Computed values

## (101) face of alpha-cristobalite SiO2 with 2.4 O-bound trimethylsilyl groups and 2.4 OH groups per square nanometre, surface C atom (bonded to 3 H, and to C of the adsorbate; 1.2 Å below the adsorbate-free surface's top heavy atom) beside reacted butanal (turned into C5H11O (with CH3 from the slab, on Si)), surface coverage 0.61 nm⁻²
HSE06 ΔSCF on r²SCAN+rVV10 geometries results
remark: its lab check passed, but had no case like this; one of several forms of this termination; other products may be lower
BE(C 1s) relative to E_vac of the surface prior to adsorption (single-line experimental calibration): 289.23 eV